DFT results

compound & case & method & remark & result \\
\hline
a-InGaZnO (In:Ga:Zn = 2:3:1) & O atom (bonded to 1 In and 2 Ga; 3.16 Å from the defect) at an O vacancy holding two H (charge 0; as two H on metals; the missing O was bonded to 1 In, 2 Ga and 1 Zn; nearest metals Ga at 2.0 Å, Ga at 2.2 Å, In at 2.3 Å, Zn at 2.8 Å and Ga at 3.4 Å) & HSE06 on r2SCAN geometries & such values missed their lab check; a learned potential made the glass & ¹⁷O C_Q 5.24 MHz \\
amorphous gallium-zinc oxide (1:1 Ga:Zn) & O atom (bonded to 2 Ga and 2 Zn; to 2 Ga and 1 Zn without the defect; 3.11 Å from the defect) at interstitial H (charge -1; as a hydroxyl; nearest metals Zn at 2.2 Å, Zn at 2.4 Å, Ga at 2.5 Å, Ga at 3.0 Å and Ga at 3.0 Å) & LAK on r2SCAN geometries & such values missed their lab check; a learned potential made the glass; metals trap two of the electrons; includes a lasting rearrangement of the glass & ¹⁷O C_Q -2.98 MHz \\
amorphous In-Ga-Zn oxide (In:Ga:Zn = 3:1:1) & O atom (bonded to 1 In and 2 Ga at 1.96 to 2.11 Å), defect-free, quenched sample 8 & LAK on r2SCAN geometries & such values missed their lab check; a learned potential made the glass & ¹⁷O C_Q 4.28 MHz \\
amorphous indium-gallium oxide (2:1 In:Ga) & O atom (bonded to 2 In and 1 Ga; 3.77 Å from the defect) at interstitial H (charge -1; as a hydroxyl; nearest metals Ga at 2.5 Å, In at 2.5 Å, In at 2.9 Å, In at 2.9 Å and Ga at 2.9 Å) & LAK on r2SCAN geometries & such values missed their lab check; a learned potential made the glass; metals trap two of the electrons, and in HSE06 such forms are almost never as stable as charge +1; includes a lasting rearrangement of the glass & ¹⁷O C_Q 4.81 MHz \\
amorphous indium-zinc oxide (1:2 In:Zn) & O atom (bonded to 3 In and 1 Zn; 2.71 Å from the defect) at an O vacancy holding two H (charge +2; as one H on metal and a hydroxyl; the missing O was bonded to 1 In and 3 Zn; nearest metals Zn at 1.7 Å, In at 1.9 Å, Zn at 2.2 Å, Zn at 2.7 Å and In at 3.3 Å) & DFT-r2SCAN & such values missed their lab check; a learned potential made the glass; the sign means little, as η is near 1 & ¹⁷O C_Q -2.66 MHz; asymmetry parameter η of the electric field gradient tensor 0.96 \\
amorphous In-Ga-Zn oxide (In:Ga:Zn = 1:1:2) & O atom (bonded to 2 In and 2 Zn; 3.64 Å from the defect) at interstitial H (charge +1; as a hydroxyl; nearest metals Zn at 2.4 Å, Zn at 2.6 Å, Zn at 2.8 Å, Ga at 2.9 Å and In at 3.0 Å) & HSE06 on r2SCAN geometries & such values missed their lab check; a learned potential made the glass; includes a lasting rearrangement of the glass & ¹⁷O C_Q 2.72 MHz \\
amorphous indium-gallium oxide (1:1 In:Ga) & O atom (bonded to 3 In and 1 Ga at 1.88 to 2.36 Å) (the higher in coupling of 2 such), quenched sample no. 7, free of defects & r2SCAN with semicore states & such values missed their lab check; a learned potential made the glass & ¹⁷O C_Q 3.91 MHz \\
amorphous indium-gallium oxide (1:5 In:Ga) & O atom (neighbours Ga at 1.85 Å (which has 4 O), Ga at 1.91 Å (4 O), Ga at 1.96 Å (4 O); 2.23 Å from the defect) at an O vacancy (charge +2; the missing O was bonded to 3 Ga; nearest metals Ga at 1.8 Å, Ga at 2.3 Å, Ga at 2.4 Å, Ga at 2.5 Å and In at 3.5 Å) & DFT-r2SCAN & such values missed their lab check; a learned potential made the glass & ¹⁷O C_Q 6.06 MHz; asymmetry parameter η of the electric field gradient tensor 0.43 \\
amorphous In-Zn oxide (In:Zn = 5:1) & O atom (bonded to 4 In; 2.47 Å from the defect) at interstitial H (charge -1; as H on metal; nearest metals In at 1.8 Å, In at 1.9 Å, In at 2.1 Å, Zn at 3.1 Å and In at 3.4 Å) & HSE06 on r2SCAN geometries & such values missed their lab check; a learned potential made the glass; the structure isn't a minimum in HSE06; usually not the lowest form at this charge & ¹⁷O C_Q -2.37 MHz \\
a-InGaZnO (In:Ga:Zn = 1:3:2) & O atom (bonded to 1 In and 2 Ga; 2.85 Å from the defect) at an O vacancy with one H 2.2 Å away (charge -1; as H on metal; the missing O was bonded to 3 Ga; the metals nearest to the vacant site are Ga at 1.6 Å, Ga at 1.6 Å, Ga at 2.5 Å, Ga at 3.2 Å and Ga at 3.3 Å) & DFT-r2SCAN & such values missed their lab check; a learned potential made the glass; metals trap two of the electrons, and in HSE06 such forms are almost never as stable as charge +1 & ¹⁷O C_Q 5.14 MHz; asymmetry parameter η of the electric field gradient tensor 0.10 \\
a-InGaZnO (In:Ga:Zn = 1:3:6) & O atom (bonded to 1 In, 1 Ga and 2 Zn; 3.26 Å from the defect) at interstitial H (charge -1; as a hydroxyl; nearest metals Zn at 2.6 Å, Zn at 2.6 Å, Zn at 2.6 Å, Ga at 2.6 Å and Zn at 2.8 Å) & LAK on r2SCAN geometries & such values missed their lab check; a learned potential made the glass; it may ionize in a larger cell; metals trap two of the electrons, and in HSE06 such forms are almost never as stable as charge +1; includes a lasting rearrangement of the glass & ¹⁷O C_Q 2.66 MHz \\
amorphous Ga-Zn oxide (Ga:Zn = 2:1) & O atom (bonded to 2 Ga and 1 Zn; 3.08 Å from the defect) at an O vacancy (charge 0; the missing O was bonded to 3 Ga; nearest metals Ga at 1.4 Å, Ga at 1.9 Å, Ga at 2.7 Å, Zn at 3.2 Å and Ga at 3.5 Å) & DFT-r2SCAN & such values missed their lab check; a learned potential made the glass & ¹⁷O C_Q 5.08 MHz; asymmetry parameter η of the electric field gradient tensor 0.41 \\